Co1 Ni6 Pt1 (#187), neutral Ni vacancy defect (site 1 of 2), 24-atom host supercell by DFT (r2SCAN) -> average DOS within approximately ±0.4 eV of the Fermi level 1.221 states/eV per atom, spin polarization near the Fermi level -74.03 %, cell spin magnetic moment 19.99 Bohr magnetons, max. atomic spin moment m_s 2.152 Bohr magnetons
Cd4 Se1 Te4 Zn1 (#119), neutral Te-on-Cd antisite (next to 2 Se and 2 Te), 30-atom host supercell by hybrid DFT (HSE06) -> calculated largest eigenvalue gap in the neighborhood of the Fermi level 0.718 eV, calculated energy gap between occupied and unoccupied states 0.718 eV, cell spin magnetic moment 2 Bohr magnetons, max. atomic spin moment m_s 0.685 Bohr magnetons
plutonium(III) iodide (#63) by rVV10 -> max. atomic spin moment m_s 4.974 Bohr magnetons
Li10Ga2SeS7 (Cm), close pair by DFT (r2SCAN) -> pairwise interaction energy ΔE_int (positive = repulsive) -0.029 eV
Cs2 O4 Rb2 Rh1 (#8) by vdW-DF-cx -> atomic volume 22.1 Å³ per atom
Ca1 Ni3 Sb2 (#12), (100) surface, film 7.1 angstroms in thickness by TASK -> vacuum work function 3.67 eV
Hf2 Se7 Te3 Zr3 (#1), Sb substitutional on Se (site 4 of 7), 1-in-14 replacement by DFT (r2SCAN) -> average DOS within approximately ±0.4 eV of the Fermi level 0.197 states/eV per atom
Co4 Rh3 Ti1 (#25) by PET-OMat-S (machine-learned potential) -> formation energy per atom -0.11 eV atom⁻¹
C5 Nb4 V1 (#12) by DFT (PBEsol) -> bulk modulus B_0 313 GPa
Nb1 O4 V1 (#13) by DFT (PBEsol) (remark: without LO-TO splitting) -> highest phonon wavenumber at q = 0 (without LO–TO splitting) 675 cm⁻¹
Ir4Rh (R-3m) by DFT (r2SCAN) -> average DOS within approximately ±0.4 eV of the Fermi level 0.983 states/eV per atom
Ba2 La1 O7 Ti2 (#139) by optB88-vdW+U -> average DOS within approximately ±0.4 eV of the Fermi level 0.327 states/eV per atom